one Pt atom adsorbed on Si(111) with each topmost Si atom capped by a single H | r²SCAN+rVV10 | shortest adatom–Si bond length at the saddle point of the hop with the lowest activation energy 2.24 Å | vertical distance above the clean surface's outermost atom at the saddle of the minimum-barrier hop -0.69 Å | magnitude of the adatom's Hirshfeld spin moment at the transition state of the lowest-barrier hop 0.00 μ_B